1. Nb3V5 (1 0 0) surface in Cmmm, 7.8 Å thick: r2SCAN+D3(BJ)-ATM work function Φ 3.69 eV